r2SCAN+U+rVV10 run on KMo₂O₂Cl₆ (C2/m) finished: Mo 4d projected DOS at the Fermi level (states/eV per Mo atom) = 0.61, O 2p projected DOS at the Fermi level (states/eV per O atom) = 0.11, Cl 3p projected DOS at the Fermi level (states/eV per Cl atom) = 0.12
r²SCAN run on HfTi₂C (R3̄m) finished: electric field gradient V_zz at Hf = -6.80 ×10²¹ V/m², EFG asymmetry (Hf) = 0.00, magnitude of C_Q(Hf) = 554 MHz, highest ν_NQR(Hf) = 119 MHz, electric field gradient V_zz at Ti = 0.24 ×10²¹ V/m², EFG asymmetry (Ti) = 0.00
r²SCAN run on Hf₂Be₁₇ (R3̄m) finished: reflectivity at 450 nm = 47 %, reflectivity at 550 nm = 50 %, reflectivity at 633 nm = 53 %, reflectivity at 650 nm = 53 %
r²SCAN run on K₂AgCr₂O₈·2H₂O (P1̄) finished: magnetization M = 0.00 Bohr magnetons per atom
HSE06 run on Li₄GdSbO₆ (C2) finished: theoretical minimum direct energy gap = 5.02 eV, theoretical E_g^SOC = 4.88 eV
r²SCAN run on SrPt4Zn8 (I4/mmm) finished: width of the energy range where the principal components of Re ε differ in sign = 0.00 eV, mean imaginary part of the interband dielectric function from 800 to 2500 nm = 39
r²SCAN run on Ti₅CoZn₄ (P4/mmm) finished: shear modulus of elasticity = 54.2 GPa, elastic modulus (E) = 142 GPa, lateral contraction ratio ν = 0.31, density = 6.18 g/cm3, K = 121 GPa, universal anisotropy index (5G_V/G_R + K_V/K_R − 6) = 4.7
r2SCAN+rVV10 run on C₂₀H₃₄N₄O₁₈U₂ (P1̄) finished: elastic modulus c44 = 11.3 GPa, elastic modulus c55 = 7.4 GPa, elastic modulus c66 = 7.1 GPa, elastic modulus c14 = -1.7 GPa, elastic modulus c15 = -1.6 GPa, elastic modulus c16 = 2.8 GPa
r²SCAN run on Nb₃W₅ (Im3̄m) finished: shear modulus of elasticity = 103 GPa, elastic modulus (E) = 273 GPa, lateral contraction ratio ν = 0.33, density = 15 g/cm3, K = 266 GPa, universal anisotropy index (5G_V/G_R + K_V/K_R − 6) = 0.25
HSE06 run on Mg₁₄NiFeO₁₆ (Pmmm) finished: largest absolute integrated magnetization in any Fe atomic sphere = 3.42 Bohr magnetons, largest absolute integrated magnetization in any Ni atomic sphere = 1.67 Bohr magnetons
r²SCAN run on η-W₃Fe₃N finished: density = 14.1 g/cm3
r²SCAN run on BaMgAl3 (I-4m2) finished: absorption cross section per unit volume of a small sphere in water from 400 to 700 nm = 12 μm²/μm³, absorption cross section per unit volume of a small sphere in water from 700 to 1350 nm = 5.4 μm²/μm³